Computed values

* gas-phase dissociative electron attachment e⁻ + C5F10O → i-C3F7⁻ + CF3CO, parent molecule: perfluoro(3-methyl-2-butanone): PBE0-D3(BJ)//ωB97X-D3(BJ) (remark: not checked against measurements) thermodynamic threshold (T = 0 K) 0.74 eV
* elementary step NH2(ads) + O(ads) → NH(ads) + OH(ads) on θ-CuAl2(001) with Al termination: rev-vdW-DF2 (remark: the saddle has no imaginary mode on a rigid slab) r(N···H) of the scissile bond in the transition structure 1.94 Å, H–O distance in the transition state, forming bond 0.99 Å, Bader charge on the adsorbate in the transition state (net) -2.50 e, ΔE_ZPE‡ for the forward reaction -0.06 eV
* wurtzite AlN with Sb on 4.17% of the cation sites, stress-free, one quasi-random Al46Sb2N48 cell: HSE06 static k value perpendicular to the c-axis at fixed strain 8.36, ε_33^S (static) 10.60
* dissociation of adsorbed MoO2Cl2 into adsorbed MoOCl2 and O on O-precovered Mo(321) (10.8 O atoms per nm²), slab area 1.11 × 10⁻¹⁴ cm² per cell: harmonic transition-state theory on optB88-vdW//rev-vdW-DF2 (remark: the same calculation in rev-vdW-DF2 missed its lab check on clean surfaces' barriers; the layer rearranges into a higher form than its reference, and a lower one may exist; an adsorbed state may be short-lived; the barrier may be far too high, as the path may not begin at the reactant's lowest pose; the saddle has no imaginary mode on a rigid slab; an earlier saddle may be higher; may be too fast, as any rise to the separated fragments isn't counted) base-10 logarithm of the forward reaction rate constant in s⁻¹ at 200 °C 5.3, base-10 logarithm of the forward reaction rate constant in s⁻¹ at 300 °C 6.6, base-10 logarithm of the forward reaction rate constant in s⁻¹ at 400 °C 7.6